First-principles data

Ni2Si (Pnma, orthorhombic), Ar trapped at a vacancy of Ni, the lowest of the inequivalent Ni sites, Ar next to 10 Ni and 6 Si, including the vacancy's formation, Ar taken from Ar gas, removed Ni referred to the pure element | RPBE on rescaled r2SCAN geometries (remark: not checked against measurements) | solution energy (without zero-point energy) 8.82 eV | solution energy (with zero-point energy from r2SCAN) 8.86 eV
uncovered (0001) face of cobalt, Cl atom (bonded to 3 Co of the surface) of reacted WOCl4 (split into Cl3OW (on Co) and Cl (on Co)), coverage 1.19 per nm² | r2SCAN+rVV10 (remark: other products may be lower) | shortest bond length Cl-Co (to the surface) 2.31 Å | longest bond length Cl-Co (to the surface) 2.36 Å | height above the adsorbate-free surface's top heavy atom 1.9 Å
a-In–Ga–Zn–O with cation ratio In:Ga:Zn = 10:1:1, In atom (neighbours O at 2.12, 2.13, 2.13 and 2.15 Å; H at 1.95 Å; nearest metal In at 3.33 Å; 1.95 Å from the defect) at an O vacancy holding one H (charge +1; as H on metal; the missing O was bonded to 4 In; nearest metals In at 2.1 Å, In at 2.1 Å, In at 2.5 Å, In at 2.9 Å and Zn at 3.7 Å) | DFT (r2SCAN) (remark: such values missed their lab check, which had only other elements; a learned potential made the glass) | quadrupole coupling C_Q of ¹¹⁵In 243 MHz | field-gradient asymmetry η 0.56
free-standing rutile (P42/mnm) GeO2(110) slab with 6 cation layers, 2×1 cell, bare, doped with 2 N for O and 1 O vacancy per 36 Å² cell, dopants in the middle layers | r2SCAN+rVV10 (remark: not checked against measurements; the k-mesh can miss a band edge) | ionisation energy (mean of both faces) 8.07 eV | electron affinity (mean of both faces) 6.21 eV | theoretical band gap (counting any surface states) 1.87 eV
(-111)-oriented monoclinic HfO2 with a hydroxylated surface holding 2.3 terminal OH, 2.3 bridged OH and 2.3 H2O per square nanometre, Cl atom (bonded to Hf; one of 2 alike) of intact adsorbed HfCl4, coverage 0.76 per nm² | HSE06 ΔSCF on r2SCAN+rVV10 geometries (remark: not checked against measurements; a bond of the surface opens) | core-level Cl 2p3/2 binding-energy shift (relative to Cl bonded to Hf in gaseous HfCl4) -2.94 eV
the gas-phase protolysis Nb(OH)2Cl3 + H2O → Nb(OH)3Cl2 + HCl | ωB97X-D3(BJ) | activation entropy at 298 K and 1 bar (from separated reactants, singlet path) -144.5 J/(mol K) | zero-point contribution to the activation enthalpy (from separated reactants, singlet path) -4.3 kJ/mol
rutile TiO2 (P4_2/mnm, tetragonal), substitutional Cr on the Ti site, charge -1, spin 3/2, about D2h symmetry, nucleus: Cr with 6 O at 1.98 to 2.00 Å, part of the defect and with the most spin | r2SCAN on HSE06 geometries (remark: transition-metal guests' couplings missed their lab check; the orbital term is left out, and may be large; in a test radical the isotropic part was over 25% off the all-electron value) | isotropic ⁵³Cr hyperfine coupling a 27.4 MHz | axial ⁵³Cr hyperfine coupling b (A∥ = a + 2b) 0.70 MHz
V_O with added F near the a-La2O3/a-SiO2 interface, 1.8 Å into the amorphous La2O3 from interface 1 | DFT (r2SCAN) (remark: one site in one model; the defect moves or rebonds away from this site; a lower structure may be missing; includes a wider rearrangement of the stack; not checked against measurements) | binding energy (positive if bound) relative to a free F atom (charge +2 before and after) 4.07 eV | binding energy (positive if bound) relative to a free F atom (Fermi level at mid-gap of amorphous La2O3) 5.62 eV
α-cristobalite SiO2(101) surface with 4.9 single silanol groups/nm², reaction O-Si(SiCl3)Cl2* + H2O + NH3 → O-Si(SiCl3)Cl(OH)* + NH3·HCl (co-reactant's ligand exchange; following O-H* + Si2Cl6 → O-Si(SiCl3)Cl2* + HCl; the grafted Si is bonded to one O of the surface; SiCl3 = trichlorosilyl), 1.63 nm² cell | transition-state theory on RPBE//r2SCAN+rVV10 (remark: r2SCAN+rVV10 missed its lab check on barriers; the products lie above the transition state) | log10 of the rate constant of crossing the barrier in s⁻¹ (from the adsorbed state, 100 °C) 7.1 | log10 of the rate constant of crossing the barrier in s⁻¹ (from the adsorbed state, 200 °C) 8.2 | log10 of the rate constant of crossing the barrier in s⁻¹ (from the adsorbed state, 300 °C) 8.9 | log10 of the rate constant of crossing the barrier in s⁻¹ (from the adsorbed state, 400 °C) 9.4
Si (Fd-3m, cubic), interstitial Ru at the Frank partial of interstitial type, Burgers vector 1/3⟨111⟩, line along ⟨110⟩, fault plane (111), core structure: 5/7 ring, with every atom fourfold, one defect per 15.4 Å of line | DFT (r2SCAN) | distance from Ru to its nearest atom (at the core, charge 0) 2.32 Å | Löwdin charge of Ru (at the core, charge 0) 0.10 e | distance of its best site from the core's centre (charge 0) 1.7 Å | excess Voronoi volume of its best site in the clean core (charge 0) 0.9 %
corundum-type Ga2O3, substitutional Re on the Ga site | hybrid DFT (HSE06) | distance from the Re atom to its nearest neighbour, O (charge +4) 1.78 Å | displacement of the Re atom from the lattice site (charge +4) 0.11 Å | distance from the Re atom to its nearest neighbour, O (charge +3) 1.77 Å | displacement of the Re atom from the lattice site (charge +3) 0.10 Å | distance from the Re atom to its nearest neighbour, O (charge +2) 1.87 Å | displacement of the Re atom from the lattice site (charge +2) 0.10 Å
α-Al2O3(0001) (hydroxylated, bridging OH: 15.3 nm⁻²), band of the bend of OH bonded to two Al (mixed with the bend of OH bonded to two Al and Mo; the 4th highest in wavenumber of 7 such; one mode per cell) at the reacting site before the step O-H* + (O)2MoF4* → (O)3MoF3* + HF (earlier: MoF6 binds at O-H and loses F as HF, then the grafted group loses F as HF to another O-H), 1.4 nm² cell | r2SCAN+rVV10 | share of the named motion in the band 43 %